Simulation summary

According to r2SCAN, La9AlGe3S21 [R3] has a K/μ of 2.05, a speed of longitudinal sound waves of 4.86 km s⁻¹, a transverse sound velocity of 2.64 km s⁻¹, an average sound velocity of 2.94 km s⁻¹, a Debye temperature of 304 K and a minimum lattice thermal conductivity of 0.68 W/(m·K).
At the r2SCAN level, Sc5TiP6 [C2/m] (remark: metallic, and in good metals electrons carry most of the heat) shows a K/μ of 1.46, a speed of longitudinal sound waves of 7.71 km s⁻¹, a transverse sound velocity of 4.61 km s⁻¹, an average sound velocity of 5.11 km s⁻¹, a Debye temperature of 579 K and a minimum lattice thermal conductivity of 1.4 W/(m·K).
At the r2SCAN level, Ca₄Ag₃Al [Pmm2] (remark: metallic, and in good metals electrons carry most of the heat) shows a K/μ of 2.56, a speed of longitudinal sound waves of 3.77 km s⁻¹, a transverse sound velocity of 1.91 km s⁻¹, an average sound velocity of 2.14 km s⁻¹, a Debye temperature of 212 K and a minimum lattice thermal conductivity of 0.47 W/(m·K).
According to r2SCAN, BaMgAgSn₂ [I4̄m2] (remark: metallic, and in good metals electrons carry most of the heat) has a K/μ of 1.67, a speed of longitudinal sound waves of 3.74 km s⁻¹, a transverse sound velocity of 2.16 km s⁻¹, an average sound velocity of 2.40 km s⁻¹, a Debye temperature of 235 K and a minimum lattice thermal conductivity of 0.49 W/(m·K).